First-principles data

crystal & space group & case & method & remark & result \\
\hline
Ba$_2$CaF$_6$ (001) surface & Immm & top layer a half-occupied layer of CaF$_2$, then 2 F & r²SCAN & - & height of occupied surface states above the valence-band maximum (VBM) 0.29 eV; mean of the two principal surface stresses (tension positive) 0.3 N/m \\
perovskite PrGaO$_3$ (001) surface & - & top layer 2 O, then O & r²SCAN & 4f levels left out & height of occupied surface states above the valence-band maximum (VBM) 0.26 eV; lowest empty surface level below the bottom of the conduction band 1.12 eV; mean of the two principal surface stresses (tension positive) 2.7 N/m \\
Ta$_2$MoO$_6$ (100) surface & C2/m & top layer Mo, then O & r²SCAN & - & height of occupied surface states above the valence-band maximum (VBM) 0.19 eV; mean of the two principal surface stresses (tension positive) -3.6 N/m \\
Ni$_3$Mo$_2$O$_8$(SeO$_3$) & P-1 & (100) face, top layer O, then Ni, O, O and MoO & r2SCAN+U & - & height of occupied surface states above the valence-band maximum (VBM) 0.15 eV; mean of the two principal surface stresses (tension positive) 0.1 N/m \\
CrVO4-type VPO$_4$ (112) surface & Cmcm & top layer O, then O & r2SCAN+U & - & height of occupied surface states above the valence-band maximum (VBM) 0.23 eV; mean of the two principal surface stresses (tension positive) 1.9 N/m \\
juangodoyite Na$_2$Cu(CO$_3$)$_2$ (102) surface & - & top layer NaO, then O & r²SCAN & - & height of occupied surface states above the valence-band maximum (VBM) 0.30 eV; mean of the two principal surface stresses (tension positive) 0.1 N/m \\
LiYSiO4 & P21/c & (011) surface, ending in Li over O & r²SCAN & - & height of occupied surface states above the valence-band maximum (VBM) 0.82 eV; lowest empty surface level below the bottom of the conduction band 1.33 eV; mean of the two principal surface stresses (tension positive) -0.7 N/m \\
Sr$_2$CaMoO$_6$ (100) surface & Pmmn & top layer 2 O, then Sr$_2$CaMoO$_2$ and, on the other side, top layer O, then O & r²SCAN & - & height of occupied surface states above the valence-band maximum (VBM) 0.85 eV; mean surface stress (f$_{xx}$ + f$_{yy}$)/2 (tension positive) 3.1 N/m \\
LaNiSb (110) surface & F-43m & top layer LaNiSb, then LaNiSb & r²SCAN & - & height of occupied surface states above the valence-band maximum (VBM) 0.14 eV; lowest empty surface level below the bottom of the conduction band 0.11 eV; mean of the two principal surface stresses (tension positive) 1.3 N/m \\
Ni2FeO2(BO3) & Pbam & (201) surface, ending in half a plane of Ni over 5 O & r2SCAN+U & - & height of occupied surface states above the valence-band maximum (VBM) 0.45 eV; mean of the two principal surface stresses (tension positive) 0.8 N/m \\
SrSn(PO$_4$)$_2$ (311) surface & C2/c & top layer a half-occupied layer of O, then a half-occupied layer of O and O & r²SCAN & - & height of occupied surface states above the valence-band maximum (VBM) 0.68 eV; lowest empty surface level below the bottom of the conduction band 0.36 eV; mean of the two principal surface stresses (tension positive) 1.4 N/m \\
ScInW$_2$O$_8$ (10-12) surface & P-3m1 & top layer a half-occupied layer of O, then O & r2SCAN+U & - & height of occupied surface states above the valence-band maximum (VBM) 0.67 eV; lowest empty surface level below the bottom of the conduction band 0.32 eV; mean of the two principal surface stresses (tension positive) -0.3 N/m \\
Sr$_3$CuPtO$_6$ (11-1) surface & C2/c & top layer Sr, then Sr and 2 O & r²SCAN & - & height of occupied surface states above the valence-band maximum (VBM) 0.11 eV; mean of the two principal surface stresses (tension positive) 1.0 N/m \\
Ca$_2$Mn$_3$O$_8$ (110) surface & C2/m & top layer O, then O and Ca & r2SCAN+U & - & height of occupied surface states above the valence-band maximum (VBM) 0.43 eV; lowest empty surface level below the bottom of the conduction band 0.24 eV; mean of the two principal surface stresses (tension positive) 1.2 N/m \\
CaZr(AsO$_4$)$_2$ (100) surface & I-4m2 & top layer O, then O and CaZrAs$_2$O$_4$ & r²SCAN & - & height of occupied surface states above the valence-band maximum (VBM) 0.42 eV; lowest empty surface level below the bottom of the conduction band 0.21 eV; mean of the two principal surface stresses (tension positive) 1.6 N/m \\
K$_2$SrCr$_2$O$_8$ (01-12) surface & R-3m & top layer O, then K & r²SCAN & - & height of occupied surface states above the valence-band maximum (VBM) 0.57 eV; mean of the two principal surface stresses (tension positive) 0.7 N/m \\